DFT results

H10O8Se (P-421c, No. 114) was studied in r²SCAN+rVV10, where its mean Bader basin volume (H) equals 1.5 Å³, its mean Bader basin volume (Se) equals 8.7 Å³ and its mean Bader basin volume (O) equals 18.4 Å³.
C18H12Cl2N2O4 (P-1, No. 2) was studied in r²SCAN+rVV10, where its mean Bader basin volume (C) equals 9.4 Å³, its mean Bader basin volume (H) equals 4.9 Å³, its mean Bader basin volume (O) equals 15.9 Å³, its mean Bader basin volume (N) equals 12.1 Å³ and its mean Bader basin volume (Cl) equals 27.6 Å³.
Sb5O10P (P212121, No. 19) was studied in r2SCAN, where its mean Bader basin volume (Sb) equals 19.6 Å³, its mean Bader basin volume (P) equals 2.9 Å³ and its mean Bader basin volume (O) equals 14.5 Å³.
C27H24FeN2 (P1) was studied in r²SCAN+rVV10, where its mean Bader basin volume (N) equals 13.9 Å³, its mean Bader basin volume (H) equals 6.8 Å³, its mean Bader basin volume (Fe) equals 10.1 Å³ and its mean Bader basin volume (C) equals 10.5 Å³.
Within r2SCAN, Pt3PdIr (P-1, No. 2) is found to have a mean Bader basin volume (Ir) of 14.8 Å³, a mean Bader basin volume (Pd) of 13.7 Å³ and a mean Bader basin volume (Pt) of 15.4 Å³.
Within r²SCAN+rVV10, Bi3Mg6Sb (Cmc21, No. 36) is found to have a mean Bader basin volume (Mg) of 8.7 Å³, a mean Bader basin volume (Bi) of 61.2 Å³ and a mean Bader basin volume (Sb) of 58.0 Å³.
Al5Pd3Mg2 (Cmc21, No. 36) was studied in r2SCAN, where its mean Bader basin volume (Mg) equals 5.9 Å³, its mean Bader basin volume (Pd) equals 32.1 Å³ and its mean Bader basin volume (Al) equals 11.2 Å³.
BiZnBa2Sb (Cmc21, No. 36) was studied in r²SCAN+rVV10, where its mean Bader basin volume (Ba) equals 30.8 Å³, its mean Bader basin volume (Zn) equals 21.3 Å³, its mean Bader basin volume (Bi) equals 54.3 Å³ and its mean Bader basin volume (Sb) equals 46.7 Å³.